crystal & space group & system & method & remark & result \\
\hline
Zr at the coincidence interface of Cu(111) with β-Si3N4(0001) & - & one solute atom per 0.50 nm², matched at 9:1 surface cells, rotated by 0°, Si3N4 strained by -0.3% and -0.3% & RPBE & the same calculation in r2SCAN missed its lab check; an idealized interface, with no sites tried inside the Si3N4; the conductor would break within itself first; the fracture surfaces are metastable; includes a transfer of charge that parted faces wouldn't have & ΔW$_{sep}$ per solute atom (Rice-Wang), solute on the Si$_3$N$_4$ fracture surface, negative for embrittlement -0.63 eV \\
H/Si(100)-(2×1) at one H per dimer atom & - & reaction BuSH → SBu* + H* (by S-H scission, opening one of the surface's Si-Si bonds; BuSH = butanethiol), cell footprint 1.18 nm², gas pressure set to 10 Pa & transition-state theory on rev-vdW-DF2//r2SCAN+rVV10 & this method missed its lab check on sticking probabilities & Arrhenius activation energy of the reaction from the adsorbed state at 250 °C 1.28 eV; log10(k/s⁻¹) from the adsorbed state at 250 °C 0.0; log10 of the reverse rate constant in s⁻¹ at 250 °C -3.7; log10 of the reactive sticking probability at 250 °C -14.0 \\
shorted FeCAP made of (001)-oriented Pca21 Hf$_{0.5}$Zr$_{0.5}$O$_2$ and Mo(110) electrodes & - & 8 cation planes thick, ordered alloy, bcc Mo strained to fit the film, abrupt single-domain model, polarization counted from cubic fluorite, polarized from bottom to top, with one O vacancy between cation planes 1 and 2 from the bottom, on a site that is threefold in the bulk, one per 79 Å², neutral cell, planes counted from the interface that the polarization points away from & r2SCAN+rVV10 & not checked against measurements & energy shift of the bands in cation layer 1 upon defect formation (E$_F$ set to zero) -0.13 eV; energy shift of the bands in cation layer 2 upon defect formation (E$_F$ set to zero) -0.29 eV; energy shift of the bands in cation layer 3 upon defect formation (E$_F$ set to zero) -0.23 eV; energy shift of the bands in cation layer 4 upon defect formation (E$_F$ set to zero) -0.16 eV; energy shift of the bands in cation layer 5 upon defect formation (E$_F$ set to zero) -0.12 eV; energy shift of the bands in cation layer 6 upon defect formation (E$_F$ set to zero) -0.08 eV \\
low quartz (silica) & - & Pd substitutional on Si, M$_{tot}$ = 1 μ_B at q = -1, M$_{tot}$ = 0 μ_B at q = -2, metastable state at q = -2 & DD-r2SCAN & a lower electronic state was found; a lower state was found; such values missed their lab check & vertical emission energy for radiative capture of an electron by the defect in charge state -1 2.44 eV; vertical defect-to-conduction-band transition energy, initial charge -2 5.13 eV; vertical emission energy for radiative capture of a hole by the defect in charge state -2 5.45 eV; vertical optical transition energy for hole ionization at q = -1 8.15 eV \\
amorphous indium gallium zinc oxide with an atomic ratio of In:Ga:Zn = 4:2:3 & - & Ga atom (bonded to 4 O; 3.74 Å from the defect) at an O vacancy (charge +2; the missing O was bonded to 1 In, 1 Ga and 1 Zn; nearest metals Zn at 2.0 Å, Ga at 2.5 Å, In at 2.5 Å, Zn at 3.2 Å and Ga at 3.6 Å) & DFT-r2SCAN & not checked against measurements; a learned potential made the glass; without the cell's charged background, about 0.2 eV higher per unit of positive charge; with the core hole its sign may differ & ΔE$_B$(Ga 1s, initial state) with respect to the pristine-film Ga average 0.00 eV; initial-state chemical shift of the Ga 1s XPS binding energy from the same atom's defect-free value 0.12 eV \\
SiH2Cl2 adsorbed on fluorinated anatase TiO2(101), with 5.2 terminal F and 5.2 bridging F per nm² & - & coverage 0.86 per nm², intact & RPBE-D3//r2SCAN+rVV10 & not checked against measurements & ΔE$_{ads}$ (negative means binding) -0.33 eV \\
interstitial O$_2$ in a-In$_2$O$_3$ & - & sites beside voids, averaged & HISS & a learned potential made the glass; not checked against measurements, and a related check on crystals missed & (0/-2) charge transition level below the CBM 0.71 eV; (0/-1) charge transition level below the CBM 0.86 eV; (-1/-2) charge transition level below the CBM 0.55 eV \\
an isolated pair of neutral Ti and Ir atoms & - & lowest electronic state found, head-on collision, by centre-of-mass energy & scalar-relativistic Hartree-Fock & not checked against measurements & distance of closest approach at 300 eV 0.850 Å; distance of closest approach at 1000 eV 0.633 Å; distance of closest approach at 3000 eV 0.4524 Å \\
MgO & Fm-3m & Fe on Mg's site, in its lowest form at each charge & DFT-HSE06 & the supercell may bias an open shell's anisotropy; not checked against measurements & algebraically smallest eigenvalue of P$_{ij}$, the elastic dipole tensor, in the 0 charge state (positive if the crystal expands) 0.6 eV; P$_2$ (q = 0), elastic dipole tensor eigenvalue with P$_1$ ≤ P$_2$ ≤ P$_3$ (positive for expansion) 2.7 eV; elastic dipole tensor, max. principal value (q = 0, > 0 for expansion) 2.7 eV \\
gas-phase dissociative electron attachment e⁻ + FeCpH(CO)2 → FeCpH(CO)⁻ + CO & - & - & B2GP-PLYP-D3(BJ)//ωB97X-D3(BJ) & not checked against measurements; spin-contaminated & 0 K thermochemical limit for the reaction 1.09 eV \\
MoO(C2H4)Cl3 adsorbed on Mo(110) & - & - & rev-vdW-DF2 & some starts fell apart, so it may be short-lived & sum of net atomic Bader charges over the adsorbate -2.12 e; work function change upon adsorption at one adsorbate per 1.12 nm² -0.50 eV; harmonic ν$_{max}$ of the adsorbate 3125 cm^-1 \\
surface reaction cyclo[C(CC)CHCHCCHCH](ads) → cyclo[C(CC)CCHCCHCH](ads) + H(ads) on Ru(10-11) & - & - & optB88-vdW//rev-vdW-DF2 & the same calculation in rev-vdW-DF2 missed its lab check & activation energy from the adsorbed reactant 0.83 eV \\
wurtzite-structure AlN containing 8.33 at.% magnesium and 8.33 at.% titanium relative to total cations & - & (0001) thin film under +2% biaxial strain, one quasirandom Al$_{40}$Mg$_4$Ti$_4$N$_{48}$ supercell, monodomain state & r2SCAN+rVV10 & not checked against measurements & piezoelectric coefficient e$_{33}$ 2.37 C m⁻²; piezoelectric coefficient e$_{31}$ -0.49 C m⁻²; piezoelectric coefficient e$_{15}$ -0.14 C m⁻²; clamped-film piezoelectric coefficient e$_{31}$,f -1.56 C m⁻² \\
Ir (iridium) & No. 225 & substitutional As atom & r2SCAN + defect scattering theory & spin-orbit coupling would change it & specific residual resistivity (dilute limit) 4.78 μΩ cm per at.% \\
nitrided SiO2 on the polar faces of 4H-SiC & - & Si atom (bonded to 4 C at 1.88 to 1.94 Å; 2.1 Å from the defect's centre; 3.1 Å into the 4H-SiC from the interface at the Si face (0001) of 4H-SiC) at interstitial H (charge +1; 4.5 Å into the 4H-SiC from the interface at the Si face (0001) of 4H-SiC) in a stack & r2SCAN ΔSCF on HSE06 geometries & atoms' shifts narrowly missed their lab check; one small model of the interface; the frozen core made Si's shifts 12% too large in test molecules & Si 2p XPS peak shift toward higher binding energy relative to the mean line inside defect-free 4H-SiC 0.83 eV \\
gas-phase dissociation Ga(vinyl)2⁺ → Ga(vinyl) + C2H3⁺ & - & - & ωB97M-V//ωB97X-D3(BJ) & not checked against measurements & dissociation energy D_0 4.16 eV \\
InP(110) slab, initially bare, with Cl surface coverage of 10.9 atoms per square nanometre & - & A = 1.47 nm² per surface cell & HSE06//r2SCAN+rVV10 & a rebuilt layer, which a real surface needn't reach; r2SCAN+rVV10 missed its lab check on level shifts & modification-induced vacuum level shift, measured against the potential deep inside the slab 0.59 eV \\
wurtzite-structure GaN containing 16.7 at.% magnesium and 16.7 at.% hafnium relative to total cations & - & zero stress, one Ga$_{32}$Mg$_8$Hf$_8$N$_{48}$ SQS supercell, coherent switching path through the planar layered-hexagonal structure & DFT-PBEsol & not checked against measurements & transition-state energy for polarization switching, relative to the initial polar state 214.7 meV per formula unit; energy of the switched state relative to the initial state, with the dopant sites unchanged -1.2 meV per formula unit; P$_{sp}$ (half the switching charge along c) 120.6 μC/cm² \\
an isolated pair of neutral Br and Mo atoms & - & lowest electronic state found, classical scattering by the repulsive part of the potential, by centre-of-mass energy & scalar-relativistic CCSD(T) & not checked against measurements & transport cross section at 100 eV 4.73 Å²; transport cross section at 300 eV 2.97 Å²; transport cross section at 1000 eV 1.57 Å²; transport cross section at 3000 eV 0.829 Å² \\
clean (100)-oriented TiN surface & - & reaction RuCp2 → C10H9Ru* + H* (by C-H scission, on the surface's metal atoms; RuCp2 = bis(cyclopentadienyl)ruthenium) at a full inhibitor layer of 3-hexyne (bound by hexyne → C6H9* + ½ H2; 2.8 per nm²), less one molecule per cell,, slab cell with a surface area of 1.78 nm² & r2SCAN+rVV10 & - & reacting C-H distance at the transition state 1.67 Å; reacting H-Ti distance at the transition state 1.75 Å; reacting C-Ti distance at the transition state 2.20 Å \\
V$_3$B$_4$ (vanadium boride) & No. 71 & r2SCAN-relaxed structure, a < b < c & DFT-PBEsol & - & ρ₀λ product along a (constant mean free path approximation) 7.82 ×10⁻¹⁶ Ω m²; ρλ along the b axis at constant λ 9.76 ×10⁻¹⁶ Ω m²; ρλ along the c axis at constant λ 10.0 ×10⁻¹⁶ Ω m²; ratio λ/⟨σ⟩ of mean free path to direction-averaged conductivity (constant λ) 9.09 ×10⁻¹⁶ Ω m² \\
α-Al2O3 & R-3c & interstitial N, charge +2, spin 1/2, about C1 symmetry, nucleus: O with 4 Al at 1.87 to 2.00 Å, 2.32 Å from the atom with the most spin & DFT-HSE06 & a lower, rearranged state exists & principal component of A(¹⁷O) with the smallest absolute value -4.17 MHz; principal component of A(¹⁷O) with the second-largest magnitude -4.23 MHz; largest-magnitude principal value of the ¹⁷O hyperfine tensor -31.9 MHz; core-polarization contribution to the ¹⁷O isotropic hyperfine coupling constant 7.12 MHz \\
the reaction TaBr3* → TaBr2* + Br* on N-terminated ε-TaN(10-11) & - & - & rev-vdW-DF2 & this method puts whole depositions too far uphill & ΔE$_{rxn}$ (species adsorbed separately) -0.34 eV \\
isolated Ir⁰–Au⁰ atom pair & - & lowest-energy electronic state found & scalar-relativistic r2SCAN & - & ΔE from the lowest to the next-lowest electronic configuration found at R = 1.6 Å 0.64 eV; ΔE from the lowest to the next-lowest electronic configuration found at R = 1.8 Å 0.28 eV; ΔE from the lowest to the next-lowest electronic configuration found at R = 2 Å 0.17 eV; ΔE from the lowest to the next-lowest electronic configuration found at R = 2.2 Å 0.06 eV; ΔE from the lowest to the next-lowest electronic configuration found at R = 2.4 Å 0.01 eV \\
interstitial H near the Si$_4$O$_5$N$_2$/Si(001) interface & - & interface 1, 2.4 Å deep in Si, 2 bonded Si neighbours when charged +1, 1 when charged -1 & DFT-HSE06 & one site in one model; its depth differs with its charge; this method missed its lab check & effective Hubbard correlation energy U of the defect at charge 0 -0.31 eV \\
reduced-density amorphous InGaZnO$_4$ (ρ = 5.24 g cm⁻³) & - & O atom (bonded to 1 In, 1 Ga and 2 Zn; 3.99 Å from the defect) at interstitial H (charge -1; as a hydroxyl; nearest metals Zn at 2.5 Å, In at 2.7 Å, Zn at 2.7 Å, Ga at 3.0 Å and Zn at 3.2 Å) & DFT-r2SCAN & not checked against measurements; a learned potential made the glass; metals trap two of the electrons, and in HSE06 such forms are almost never as stable as charge +1; includes a lasting rearrangement of the glass; without the cell's charged background, about 0.2 eV higher per unit of positive charge; with the core hole its sign may differ & ΔE$_B$(O 1s, initial state) with respect to the pristine-film O average 0.14 eV; initial-state chemical shift of the O 1s XPS binding energy from the same atom's defect-free value -0.16 eV \\
one Al atom replacing Hf in the TiN(111)/o-Hf$_{0.5}$Zr$_{0.5}$O$_2$/TiN(111) structure with 5.6 added O per nm² & - & in orthorhombic Hf$_{0.5}$Zr$_{0.5}$O$_2$, 3.1 Å from the outermost electrode plane at interface 1, site coordinated by 7 O, areal density 6.3×10¹³ cm⁻² & LAK & one site in one model; the oxide holds a little charge at the Fermi level; only its sign was checked against measurements & electron injection barrier shift (positive = EWF increase) 0.14 eV \\
4H-silicon carbide & - & Al substitutional on Si, 4H polytype, charge 0, spin 1/2, on the hexagonal site of Si, about C1 symmetry, nucleus: Al with 4 C at 1.97 to 2.01 Å, part of the defect, 2.01 Å from the atom with the most spin & r2SCAN on HSE06 geometries & the cell is far too small for this state; sensitive to the k-mesh & ²⁷Al nuclear quadrupole coupling constant (NQCC) 3.19 MHz; ∫(ρ↑ − ρ↓) dV over the atom's Voronoi cell 0.011 electrons \\
O⁺ fragment ion production via e⁻ + NiO$_2$ → NiO + O⁺ + 2e⁻ in the gas phase & - & - & r2SCAN-D4//ωB97X-D3(BJ) & not checked against measurements; a ground state's spin is unsure & 0 K thermochemical limit for the reaction 16.88 eV \\
gas-phase reaction MoCl4 → MoCl3 + Cl & - & - & a collision-limit estimate on r2SCAN-D4//PBE0-D3(BJ) & not checked against measurements & upper-limit estimate of log10(k$_∞$ / s⁻¹) at T = 200 °C -22.2; upper-limit estimate of log10(k$_∞$ / s⁻¹) at T = 300 °C -15.3; upper-limit estimate of log10(k$_∞$ / s⁻¹) at T = 400 °C -10.5 \\
gas-phase ligand-exchange reaction NbBr$_5$ + SiH$_2$Cl$_2$ → NbBr$_4$Cl + SiH$_2$BrCl & - & - & transition-state theory with Eckart tunneling on ωB97M-V//ωB97X-D3(BJ) & not checked against measurements & decadic logarithm of the fraction of reactive collisions in the infinite-pressure limit at 100 °C -15.7; decadic logarithm of the fraction of reactive collisions in the infinite-pressure limit at 200 °C -13.6; decadic logarithm of the fraction of reactive collisions in the infinite-pressure limit at 300 °C -12.2; decadic logarithm of the fraction of reactive collisions in the infinite-pressure limit at 400 °C -11.3 \\
splitting of surface-bound AlH$_3$(N(CH$_3$)$_3$) into surface-bound AlH$_3$ and N(CH$_3$)$_3$ fragments on the (111) face of nickel & - & - & RPBE//rev-vdW-DF2 & this method puts whole depositions too far uphill & ΔE$_{rxn}$ (species adsorbed separately) 1.15 eV \\